Calculated properties

DD-r²SCAN run on beta-Ga2O3 (C2/m), Be on Ga's site next to a vacancy of O, in its lowest form at each charge (remark: its two charges lie on unlike sites or axes; not checked against measurements) finished: (+/−) thermodynamic transition level above the valence band edge = 4.32 eV, pressure coefficient of the energy separation from the VBM up to the (+1/-1) level = 7 meV/GPa, pressure derivative of the (+1/-1) level depth below the conduction-band minimum = 38 meV/GPa
r²SCAN with HSE06 band edges run on AlGa₃P₄ (P4̄3m, #215), substitutional Rh on the Ga site (Rh_Ga), atomically ordered alloy (remark: less sure for a partly filled d or f shell; a charge may not be stable; a lower state may be missing) finished: (2+/+) thermodynamic transition level above the valence band edge = 0.16 eV, (2+/+) thermodynamic transition level below the conduction band edge = 2.13 eV